First-principles data

ωB97M-V/SMD//B3LYP-D4 run on aqueous cleavage of the Si-Si bond of Si(OH)3-SiH2PH2 (a cluster model of phosphorus-doped silicon) by HF, 3 additional explicit water molecules, 1 M etchant, associative mechanism (remark: this method missed its lab check) finished: Gibbs energy of the product complex relative to the separated reactants (25 °C) = -111.6 kJ/mol
ωB97M-V/C-PCM//B3LYP-D4 run on Si-C bond scission of SiF₃-CH₂NH₂ by water in aqueous solution (cluster model of an as-made or plasma-exposed low-k film), associative pathway in pure water, 3 extra explicit H2O (remark: this method missed its lab check) finished: Gibbs energy of the product complex relative to the separated reactants (25 °C) = -161.7 kJ/mol
LC-ωPBE-D3(BJ)/SMD//B3LYP-D4 run on aqueous Si-O bond cleavage of Si(OH)₃-OAl(OH)₃⁻ (Al silicate cluster model) by OH⁻, 3 additional explicit water molecules, 1 M etchant, associative mechanism (remark: this method missed its lab check; continuum solvation is poor at so high a charge; includes the metal's uptake of water; the metal may hold too few waters; forms with a further bridge, which can be much lower, were left out) finished: Gibbs energy of the product complex relative to the separated reactants (25 °C) = 14.8 kJ/mol
r2SCAN-D4/SMD//B3LYP-D4 run on Si-Si bond breaking in Si(OH)F-Si by H2O with NH₃ assistance, edge site, ten-atom Si cage with H termination, (100)-face cluster model, aqueous, 3 additional explicit water molecules, 1 M etchant, associative mechanism (remark: this method missed its lab check) finished: Gibbs energy of the product complex relative to the separated reactants (25 °C) = -89.0 kJ/mol
PBE0-D3(BJ)/SMD//B3LYP-D4 run on aqueous-phase oxidation of Si(OH)₃-Ge(SiH₃)₃ (a cluster representing SiGe) at the Si-Ge bond by the HO₂⁻ ion, stepwise oxidation mechanism, 3 additional explicit waters, etchant concentration 1 mol/L (remark: this method missed its lab check) finished: Gibbs energy of the product complex relative to the separated reactants (25 °C) = -435.7 kJ/mol
r2SCAN-D4/SMD//B3LYP-D4 run on aqueous cleavage of the Si-C bond of SiF3-CH=CH2 (a cluster model of a low-k film, as made or after a plasma) by water, associative pathway in pure water, 3 extra explicit H2O (remark: this method missed its lab check) finished: Gibbs energy of the product complex relative to the separated reactants (25 °C) = -79.4 kJ/mol
ωB97M-V/SMD//B3LYP-D4 run on the aqueous cleavage of the Zn-O bond of Zn(OH)(H2O)2-OIn(OH)2(H2O) (a cluster model of an oxide of In, Ga, Zn or Sn, such as IGZO or ITO) by H2O2 (keeping its O-O bond), 3 further explicit waters, etchant at 1 mol/L, a path on which the metal first binds the new group (remark: this method missed its lab check; includes the metal's uptake of water; the metal may hold too few waters; forms with a further bridge, which can be much lower, were left out) finished: Gibbs energy of the product complex relative to the separated reactants (25 °C) = 3.4 kJ/mol
r2SCAN-D4/SMD//B3LYP-D4 run on aqueous cleavage of the Sn-O bond of Sn(OH)3-OZn(OH)(H2O)2 (a cluster model of an oxide of In, Ga, Zn or Sn, such as IGZO or ITO) by oxalic acid, extra explicit waters: 3, etchant: 1 M, path: new group binds to the metal first (remark: this method missed its lab check; includes the metal's uptake of water; the metal may hold too few waters; forms with a further bridge, which can be much lower, were left out) finished: Gibbs energy of the product complex relative to the separated reactants (25 °C) = -173.8 kJ/mol
LC-ωPBE-D3(BJ)/SMD//B3LYP-D4 run on attack of the HO₂⁻ anion on the Si-N bond of the silicon nitride model cluster Si(NHSiH₃)(OH)₂-NHSiH₃ in aqueous solution, cleaving it with the O-O bond of the anion preserved, 3 additional explicit water molecules, 1 M etchant, associative mechanism (remark: this method missed its lab check) finished: Gibbs energy of the product complex relative to the separated reactants (25 °C) = -17.4 kJ/mol
r2SCAN-D4/SMD//B3LYP-D4 run on aqueous cleavage of the Si-O bond of Si(OH)3-OH by water (helped by F⁻), 3 additional explicit water molecules, 1 M etchant, associative mechanism (remark: this method missed its lab check) finished: Gibbs energy of the product complex relative to the separated reactants (25 °C) = -2.5 kJ/mol
LC-ωPBE-D3(BJ)/SMD//B3LYP-D4 run on Si–F hydrolysis of Si(OH)₂F-F (aqueous, HF-assisted), 3 additional explicit water molecules, 1 M etchant, associative mechanism (remark: this method missed its lab check) finished: Gibbs energy of the product complex relative to the separated reactants (25 °C) = 30.0 kJ/mol
LC-ωPBE-D3(BJ)/SMD//B3LYP-D4 run on Ti–N bond scission by H₂SO₄(aq) in the Ti(OH)₃-NHTi(OH)₃ cluster model of an oxidized Ti nitride surface, explicit solvation by 3 extra waters, 1 molar etchant in preassociated form, bond from metal to entering group formed first (remark: this method missed its lab check; includes the metal's uptake of water; the metal may hold too few waters; forms with a further bridge, which can be much lower, were left out) finished: Gibbs energy of the product complex relative to the separated reactants (25 °C) = -151.7 kJ/mol
r2SCAN-D4/SMD//B3LYP-D4 run on the aqueous cleavage of the Si-O bond of Si(OH)2F-OSiH3 (a cluster model of SiO2) by HF, 2 further explicit waters, etchant at 1 mol/L, associative path (remark: this method missed its lab check) finished: Gibbs energy of the product complex relative to the separated reactants (25 °C) = 6.1 kJ/mol
ωB97M-V/C-PCM//B3LYP-D4 run on the aqueous cleavage of the Si-O bond of Si(OSiH3)2(OH)-OSiH3 (a cluster model of SiO2) by water (helped by HF), 3 further explicit waters, etchant at 1 mol/L, associative path (remark: this method missed its lab check) finished: Gibbs energy of the product complex relative to the separated reactants (25 °C) = 40.8 kJ/mol
PBE0-D3(BJ)/SMD//B3LYP-D4 run on acid hydrolysis of the Si–O bond in the SiGe cluster model SiH(GeH₃)₂-OH by aqueous H₃O⁺, 3 additional explicit water molecules, 1 M etchant, associative mechanism (remark: this method missed its lab check; a structure keeps a stray imaginary mode; probably too high, as the hydronium must stay beside the bond) finished: Gibbs energy of the product complex relative to the separated reactants (25 °C) = 21.2 kJ/mol